Calculated properties

We ran r2SCAN meta-GGA on CdSe(10-10) with a Mg overlayer and found that its areal energy density of the interface is -1.39 J m⁻².

When Si(110) with a Pb overlayer is calculated with r2SCAN meta-GGA, the areal energy density of the interface is 0.835 J m⁻².

We ran r2SCAN meta-GGA on ZrB2 on AlGaSb2(001) and found that its areal energy density of the interface is 1.91 J m⁻².

When Ti on CdTe(110) is calculated with r2SCAN meta-GGA, the areal energy density of the interface is -0.147 J m⁻².